Computed values

When Zr2Sn2SSe7 [P3m1] is calculated with optPBE-vdW, the second-order elastic constant C13 is 8.97 GPa, the second-order elastic constant C33 is 25.22 GPa, the second-order elastic constant C44 is 7.46 GPa and the ν_VRH is 0.237. When Nb4CrN5 [I4/m, No. 87] is calculated with GGA-PBEsol, the second-order elastic constant C13 is 182.3 GPa, the second-order elastic constant C33 is 660.7 GPa, the second-order elastic constant C44 is 107.8 GPa, the maximum local spin moment is 2.304 μ_B, the ν_VRH is 0.336 and the longitudinal wave velocity of the polycrystalline aggregate is 7.671 km/s. When Mn4ZnN3 [P63/mmc] is calculated with GGA-PBEsol, the second-order elastic constant C13 is 139.0 GPa, the second-order elastic constant C33 is 358.4 GPa, the second-order elastic constant C44 is 110.0 GPa, the maximum local spin moment is 2.251 μ_B and the ν_VRH is 0.273. We ran GGA-PBEsol on MoCuAl2 [P4/mmm, No. 123] and found that its second-order elastic constant C13 is 127.6 GPa, its second-order elastic constant C33 is 235.4 GPa, its second-order elastic constant C44 is 115.2 GPa, its maximum local spin moment is 0.161 μ_B and its ν_VRH is 0.287. When TaCoAl2 [P4/mmm, No. 123] is calculated with GGA-PBEsol, the second-order elastic constant C13 is 132.9 GPa, the second-order elastic constant C33 is 236.8 GPa, the second-order elastic constant C44 is 138.1 GPa, the ν_VRH is 0.264, the longitudinal wave velocity of the polycrystalline aggregate is 5.909 km/s and the isotropic aggregate VS is 3.345 km/s. When InAlTe2 [R3m] is calculated with GGA-PBEsol, the second-order elastic constant C13 is 25.55 GPa, the second-order elastic constant C33 is 69.12 GPa, the second-order elastic constant C44 is 26.65 GPa, the ν_VRH is 0.261, the longitudinal wave velocity of the polycrystalline aggregate is 3.467 km/s and the isotropic aggregate VS is 1.972 km/s. We ran GGA-PBEsol on MnFe2PtNi2 [P4mm, No. 99] (remark: not the ground state) and found that its second-order elastic constant C13 is 160.8 GPa, its second-order elastic constant C33 is 290.1 GPa, its second-order elastic constant C44 is 124.2 GPa, its maximum local spin moment is 3.269 μ_B, its ν_VRH is 0.290 and its longitudinal wave velocity of the polycrystalline aggregate is 5.307 km/s. We ran GGA-PBEsol on NbVRu2 [P4/mmm] and found that its second-order elastic constant C13 is 207.3 GPa, its second-order elastic constant C33 is 367.1 GPa, its second-order elastic constant C44 is 81.58 GPa, its ν_VRH is 0.352, its longitudinal wave velocity of the polycrystalline aggregate is 6.124 km/s and its isotropic aggregate VS is 2.927 km/s. When FeCoPt4Ni4 [P4mm, No. 99] is calculated with GGA-PBEsol, the second-order elastic constant C13 is 197.9 GPa, the second-order elastic constant C33 is 305.8 GPa, the second-order elastic constant C44 is 136.2 GPa, the maximum local spin moment is 2.791 μ_B, the ν_VRH is 0.312 and the longitudinal wave velocity of the polycrystalline aggregate is 5.076 km/s. When Ag2ZnIn [I4/mmm] is calculated with GGA-PBEsol, the second-order elastic constant C13 is 84.13 GPa, the second-order elastic constant C33 is 110.3 GPa, the second-order elastic constant C44 is 24.24 GPa, the ν_VRH is 0.407, the longitudinal wave velocity of the polycrystalline aggregate is 3.530 km/s and the isotropic aggregate VS is 1.400 km/s. We ran r²SCAN on CrPd3Cu3 [P63/m, No. 176] (remark: not the ground state) and found that its second-order elastic constant C13 is 99.94 GPa, its second-order elastic constant C33 is 263.1 GPa, its second-order elastic constant C44 is 32.81 GPa, its maximum local spin moment is 3.515 μ_B, its ν_VRH is 0.365 and its longitudinal wave velocity of the polycrystalline aggregate is 4.721 km/s. We ran GGA-PBEsol on Fe3InSn2 [Cmmm, No. 65] (remark: not the ground state) and found that its second-order elastic constant C13 is 52.47 GPa, its second-order elastic constant C33 is 237.8 GPa, its second-order elastic constant C44 is 60.25 GPa, its maximum local spin moment is 1.836 μ_B, its ν_VRH is 0.261 and its longitudinal wave velocity of the polycrystalline aggregate is 5.023 km/s. We ran GGA-PBEsol on Rb2PdI6 [I4/m, No. 87] (remark: doubtful: it relaxed to a cell whose proportions differ from the given one's by over 8%) and found that its second-order elastic constant C13 is 11.51 GPa, its second-order elastic constant C33 is 20.81 GPa, its second-order elastic constant C44 is 1.79 GPa, its ν_VRH is 0.390, its longitudinal wave velocity of the polycrystalline aggregate is 1.910 km/s and its isotropic aggregate VS is 0.811 km/s. When VNi12Ga3 [P4/mmm, No. 123] is calculated with GGA-PBEsol, the second-order elastic constant C13 is 178.6 GPa, the second-order elastic constant C33 is 287.7 GPa, the second-order elastic constant C44 is 135.8 GPa, the maximum local spin moment is 0.239 μ_B and the ν_VRH is 0.307. When Fe4Co3Ni9 [R-3m, No. 166] is calculated with r²SCAN, the second-order elastic constant C13 is 102.8 GPa, the second-order elastic constant C33 is 403.4 GPa, the second-order elastic constant C44 is 80.27 GPa, the maximum local spin moment is 3.157 μ_B and the ν_VRH is 0.322. When Ga4AlSb5 [I-4, No. 82] is calculated with GGA-PBEsol, the second-order elastic constant C13 is 37.86 GPa, the second-order elastic constant C33 is 81.43 GPa, the second-order elastic constant C44 is 39.12 GPa, the ν_VRH is 0.253, the Vickers hardness (empirical model) is 4.669 GPa and the longitudinal wave velocity of the polycrystalline aggregate is 4.202 km/s. We ran GGA-PBEsol on Sr2MnO3F [P4/nmm, No. 129] (remark: not the ground state) and found that its second-order elastic constant C13 is 78.85 GPa, its second-order elastic constant C33 is 173.0 GPa, its second-order elastic constant C44 is 37.63 GPa, its maximum local spin moment is 3.217 μ_B, its ν_VRH is 0.311 and its longitudinal wave velocity of the polycrystalline aggregate is 5.860 km/s. We ran GGA-PBEsol on TlGeVCl6 [P312, No. 149] and found that its second-order elastic constant C13 is 14.26 GPa, its second-order elastic constant C33 is 18.97 GPa, its second-order elastic constant C44 is 8.88 GPa, its maximum local spin moment is 1.857 μ_B and its ν_VRH is 0.335. We ran GGA-PBEsol on PtNi2Cu3 [P3m1, No. 156] and found that its second-order elastic constant C13 is 124.4 GPa, its second-order elastic constant C33 is 339.8 GPa, its second-order elastic constant C44 is 67.22 GPa, its maximum local spin moment is 0.415 μ_B, its ν_VRH is 0.318 and its longitudinal wave velocity of the polycrystalline aggregate is 5.212 km/s. When SrLa2 [P-3m1, No. 164] is calculated with vdW-DF-C09, the second-order elastic constant C13 is 7.46 GPa, the second-order elastic constant C33 is 49.85 GPa, the second-order elastic constant C44 is 7.29 GPa, the ν_VRH is 0.304, the longitudinal wave velocity of the polycrystalline aggregate is 2.669 km/s and the isotropic aggregate VS is 1.416 km/s. When CrTiHfN3 [P3m1, No. 156] is calculated with GGA-PBEsol (remark: not the ground state), the second-order elastic constant C13 is 189.1 GPa, the second-order elastic constant C33 is 399.2 GPa, the second-order elastic constant C44 is 198.0 GPa, the maximum local spin moment is 1.795 μ_B, the ν_VRH is 0.247 and the longitudinal wave velocity of the polycrystalline aggregate is 7.424 km/s. We ran GGA-PBEsol on Sr2MnPt3Si4 [P-4m2, No. 115] and found that its second-order elastic constant C13 is 94.85 GPa, its second-order elastic constant C33 is 164.3 GPa, its second-order elastic constant C44 is 65.35 GPa, its maximum local spin moment is 2.693 μ_B and its ν_VRH is 0.312. When V2CS [R-3m] is calculated with GGA-PBEsol, the second-order elastic constant C13 is 157.2 GPa, the second-order elastic constant C33 is 387.1 GPa, the second-order elastic constant C44 is 119.3 GPa, the ν_VRH is 0.259, the longitudinal wave velocity of the polycrystalline aggregate is 8.343 km/s and the isotropic aggregate VS is 4.760 km/s. We ran GGA-PBEsol on Fe2Co3Ga [P-3m1] and found that its second-order elastic constant C13 is 114.7 GPa, its second-order elastic constant C33 is 418.0 GPa, its second-order elastic constant C44 is 89.56 GPa, its maximum local spin moment is 2.802 μ_B, its ν_VRH is 0.292 and its longitudinal wave velocity of the polycrystalline aggregate is 6.289 km/s.